First-principles data

At the r²SCAN+rVV10 level, SnFe₂BaO₆ (R3, No. 146) shows a total magnetic moment per atom of 0.00 Bohr magnetons per atom.
According to DFT-LDA, NiCoFe₂ (P4/mmm, No. 123) (ε_biax = -1% in the (001) plane) has a total magnetic moment per atom of 1.94 Bohr magnetons per atom.